DFT results

1. AgLuTe2 [P-3m1, trigonal]: r²SCAN volume 28.1 Å³/atom
2. Mg8AuAl2 [Immm, orthorhombic]: PBEsol volume 20.5 Å³/atom
3. K2HF [R-3m, rhombohedral]: HSE06 volume 20.8 Å³/atom
4. Cs2SnBrClI2 [C2/m, monoclinic]: HSE06 volume 45.7 Å³/atom